Calculated properties

HSE06 ΔSCF on r²SCAN+rVV10 geometries gives a Co atom (in C2CoO2; bonded to 2 C, and to 2 O of the surface) of the adsorbed product of the step O-H* + CoCp(CO)2 → O-Co(CO)2* + CpH on hydroxylated α-Al₂O₃(0001) surface with 15.3 bridging OH groups per nm² (surface coverage 0.73 nm⁻²) (remark: not checked against measurements; the product may have lower forms; less sure, as electrons probably drifted into a level that the hole pulls down; less sure for a transition metal in a compound) a Co 2p3/2 core-electron binding-energy shift compared with Co bonded to 7 C in isolated gas-phase CoCp(CO)2 of -1.39 eV. RPBE//rev-vdW-DF2 gives the reaction CH2C(O)CHCCH* → CH2CCHCCH* + O* on Al/Ir-terminated IrAl(110) precovered with 11.7 Al per nm² (1.02 nm² cell) a ΔΔE_TS (covered − clean, each vs. gas phase) of -1.13 eV. ωB97M-V/SMD//B3LYP-D4 predicts that Ge-Ge bond cleavage in Ge(GeH₃)(OH)₂-GeH₃ (a cluster model of germanium) by OH⁻ in aqueous solution (no additional explicit waters, 1 M etchant, associative pathway) (remark: this method missed its lab check; with so few waters the separated reactants lie too high, so the etchant seems too reactive) has a ΔE_elec of the product complex vs. separated reactants of -58.8 kJ/mol. r2SCAN gives an O atom (neighbours In at 2.10 Å (which has 5 O), In at 2.16 Å (5 O), In at 2.20 Å (5 O), In at 2.62 Å (6 O); 2.66 Å from the defect) at an O vacancy holding one H (charge +1; as H on metal; the missing O was bonded to 2 In and 2 Zn; nearest metals Zn at 2.0 Å, In at 2.1 Å, Zn at 2.1 Å, In at 2.5 Å and Zn at 2.9 Å) in amorphous In-Zn oxide (In:Zn = 1:2) (remark: not checked against measurements; a learned potential made the glass; without the cell's charged background, about 0.2 eV higher per unit of positive charge; with the core hole its sign may differ) an initial-state O 1s core-level binding energy shift relative to the O average in the defect-free film of 0.18 eV and an O 1s binding energy shift in the initial-state approximation, relative to the same atom without the defect of 0.27 eV.